Computed values

According to r²SCAN+rVV10, rock-salt LiCl in Fm-3m has a compression modulus of 37 GPa. Experiment gives it a bulk modulus of 31.53 GPa (298 K, adiabatic). According to r²SCAN, CuFeSb in R3m has a G-modulus of 35 GPa and a Young's modulus (Y) of 93 GPa. At the r²SCAN level, CuGaS3Zn in C2221 shows a net magnetization of 0.00 Bohr magnetons per atom. At the r²SCAN+U level, K2NiF4-type MnO4Sr2 shows a net magnetization of 0.00 Bohr magnetons per atom.